Crystal, System, Method, Remark, (+2/0) charge transition level above the VBM of 4H-SiC [eV]
O vacancy with added H and OH near the interface of nitrided SiO2 on the polar faces of 4H-SiC, "0.9 Å into the amorphous SiO2 from interface 1, the Si face, (0001), of 4H-SiC against nitrided SiO2", TASK, one site in one model; a lower structure may be missing; the same calculation in HSE06 missed its lab check, 0.47